Simulation summary

compound; case; theory; remark; result
Sn_Ti in a-TiN; mean over sites; r2SCAN; "not checked against measurements; a learned potential made the glass; some hops differ from the host atom's; sites were chosen for an easy hop of the host's atom"; "binding energy to a neighbouring Ti vacancy (positive if they attract) 0.37 eV; activation energy of the vacancy hop relative to Ti's own (barrier difference less binding) -1.04 eV"
Ru_Ti in a-TiN; mean over sites; PBEsol on r²SCAN geometries; "not checked against measurements; a learned potential made the glass; only 2 sites gave a value; sites were chosen for an easy hop of the host's atom"; binding energy to a neighbouring Ti vacancy (positive if they attract) -0.18 eV
Hf_Ti in a-Ti₄₂C₁₇N₄₁; mean over sites; RPBE on r²SCAN geometries; "not checked against measurements; a learned potential made the glass; some hops differ from the host atom's; sites were chosen for an easy hop of the host's atom"; "binding energy to a neighbouring Ti vacancy (positive if they attract) 0.22 eV; activation energy of the vacancy hop relative to Ti's own (barrier difference less binding) -0.14 eV"
Au_Ti in a-Ti₄₂Si₈N₅₀; mean over sites; r2SCAN; "not checked against measurements; a learned potential made the glass; some hops differ from the host atom's; some hops don't start from their lowest state; sites were chosen for an easy hop of the host's atom"; binding energy to a neighbouring Ti vacancy (positive if they attract) 0.16 eV
Zn_Ti in a-TiN; mean over sites; r2SCAN; "not checked against measurements; a learned potential made the glass; some hops differ from the host atom's; sites were chosen for an easy hop of the host's atom"; binding energy to a neighbouring Ti vacancy (positive if they attract) 0.09 eV
Cu_Ti in a-Ru₅₀Ti₅₀; mean over sites; PBEsol on r²SCAN geometries; "not checked against measurements; a learned potential made the glass; only 1 site gave a value; sites were chosen for an easy hop of the host's atom"; "binding energy to a neighbouring Ti vacancy (positive if they attract) 0.05 eV; barrier to hop into a neighbouring Ti vacancy 0.98 eV"
Ir_Ti in a-TiSi; mean over sites; r2SCAN; "not checked against measurements; a learned potential made the glass; some hops differ from the host atom's; sites were chosen for an easy hop of the host's atom"; "binding energy to a neighbouring Ti vacancy (positive if they attract) -0.16 eV; activation energy of the vacancy hop relative to Ti's own (barrier difference less binding) 0.02 eV"
P on Ti's site in amorphous TiN; mean over sites; PBEsol on r²SCAN geometries; "not checked against measurements; a learned potential made the glass; some hops differ from the host atom's; only 2 sites gave a value; sites were chosen for an easy hop of the host's atom"; "binding energy to a neighbouring Ti vacancy (positive if they attract) 0.56 eV; activation energy of the vacancy hop relative to Ti's own (barrier difference less binding) -0.45 eV"
Hf_Ti in a-TiN; mean over sites; RPBE on r²SCAN geometries; "not checked against measurements; a learned potential made the glass; sites were chosen for an easy hop of the host's atom"; "binding energy to a neighbouring Ti vacancy (positive if they attract) 0.18 eV; barrier to hop into a neighbouring Ti vacancy 1.60 eV; activation energy of the vacancy hop relative to Ti's own (barrier difference less binding) 0.30 eV"
Sn on Ti's site in amorphous Ti42C17N41; mean over sites; r2SCAN; "not checked against measurements; a learned potential made the glass; some hops differ from the host atom's; sites were chosen for an easy hop of the host's atom"; binding energy to a neighbouring Ti vacancy (positive if they attract) 0.84 eV
P_Ti in a-Ti₄₂C₁₇N₄₁; mean over sites; PBEsol on r²SCAN geometries; "not checked against measurements; a learned potential made the glass; some hops differ from the host atom's; sites were chosen for an easy hop of the host's atom"; "binding energy to a neighbouring Ti vacancy (positive if they attract) 0.62 eV; activation energy of the vacancy hop relative to Ti's own (barrier difference less binding) 0.05 eV"
Ru_Ti in a-TiSi; mean over sites; r2SCAN; "not checked against measurements; a learned potential made the glass; some hops differ from the host atom's; sites were chosen for an easy hop of the host's atom"; "binding energy to a neighbouring Ti vacancy (positive if they attract) -0.17 eV; activation energy of the vacancy hop relative to Ti's own (barrier difference less binding) 0.13 eV"
Zn on Ti's site in amorphous Ti42C17N41; mean over sites; r2SCAN; "not checked against measurements; a learned potential made the glass; some hops differ from the host atom's; sites were chosen for an easy hop of the host's atom"; binding energy to a neighbouring Ti vacancy (positive if they attract) 0.32 eV
Ru_Ti in a-Ti₄₂C₁₇N₄₁; mean over sites; r2SCAN; "not checked against measurements; a learned potential made the glass; sites were chosen for an easy hop of the host's atom"; "binding energy to a neighbouring Ti vacancy (positive if they attract) 0.09 eV; barrier to hop into a neighbouring Ti vacancy 1.21 eV; activation energy of the vacancy hop relative to Ti's own (barrier difference less binding) -0.29 eV"
Mg_Ti in a-TiN; mean over sites; PBEsol on r²SCAN geometries; "not checked against measurements; a learned potential made the glass; sites were chosen for an easy hop of the host's atom"; "binding energy to a neighbouring Ti vacancy (positive if they attract) 0.09 eV; barrier to hop into a neighbouring Ti vacancy 0.58 eV; activation energy of the vacancy hop relative to Ti's own (barrier difference less binding) -0.90 eV"
Al_Ti in a-Ti₃₅Al₁₅N₅₀; mean over sites; RPBE on r²SCAN geometries; "not checked against measurements; a learned potential made the glass; sites were chosen for an easy hop of the host's atom"; binding energy to a neighbouring Ti vacancy (positive if they attract) 0.07 eV
W_Ti in a-Ti₃₅Al₁₅N₅₀; mean over sites; PBEsol on r²SCAN geometries; "not checked against measurements; a learned potential made the glass; some hops differ from the host atom's; sites were chosen for an easy hop of the host's atom"; "binding energy to a neighbouring Ti vacancy (positive if they attract) 0.02 eV; activation energy of the vacancy hop relative to Ti's own (barrier difference less binding) 0.08 eV"
K at an Ti site in a-Ti42C17N41; site average; RPBE on r²SCAN geometries; "not checked against measurements; a learned potential made the glass; some hops differ from the host atom's; only 2 sites gave a value; sites were chosen for an easy hop of the host's atom"; binding energy to a neighbouring Ti vacancy (positive if they attract) 1.50 eV
Al_Ti in a-Ti₄₇N₃₃O₂₀; mean over sites; r2SCAN; "not checked against measurements; a learned potential made the glass; some hops differ from the host atom's; sites were chosen for an easy hop of the host's atom"; "binding energy to a neighbouring Ti vacancy (positive if they attract) 0.36 eV; activation energy of the vacancy hop relative to Ti's own (barrier difference less binding) -0.89 eV"
Si_Ti in a-Ti₄₂C₁₇N₄₁; mean over sites; PBEsol on r²SCAN geometries; "not checked against measurements; a learned potential made the glass; some hops differ from the host atom's; sites were chosen for an easy hop of the host's atom"; binding energy to a neighbouring Ti vacancy (positive if they attract) 0.15 eV
Ag on Ti's site in amorphous TiN; mean over sites; RPBE on r²SCAN geometries; "not checked against measurements; a learned potential made the glass; some hops differ from the host atom's; sites were chosen for an easy hop of the host's atom"; binding energy to a neighbouring Ti vacancy (positive if they attract) -0.09 eV
Rh on Ti's site in amorphous Ti38B25N37; mean over sites; PBEsol on r²SCAN geometries; "not checked against measurements; a learned potential made the glass; some hops differ from the host atom's; sites were chosen for an easy hop of the host's atom"; "binding energy to a neighbouring Ti vacancy (positive if they attract) -0.27 eV; activation energy of the vacancy hop relative to Ti's own (barrier difference less binding) 0.47 eV"
Si_Ti in a-Ti₃₅Al₁₅N₅₀; mean over sites; RPBE on r²SCAN geometries; "not checked against measurements; a learned potential made the glass; some hops don't start from their lowest state; sites were chosen for an easy hop of the host's atom"; "binding energy to a neighbouring Ti vacancy (positive if they attract) 0.49 eV; barrier to hop into a neighbouring Ti vacancy 1.01 eV; activation energy of the vacancy hop relative to Ti's own (barrier difference less binding) -0.05 eV"
La_Ti in a-TiN; mean over sites; PBEsol on r²SCAN geometries; "not checked against measurements; a learned potential made the glass; some hops differ from the host atom's; sites were chosen for an easy hop of the host's atom"; "binding energy to a neighbouring Ti vacancy (positive if they attract) 0.65 eV; activation energy of the vacancy hop relative to Ti's own (barrier difference less binding) -1.27 eV"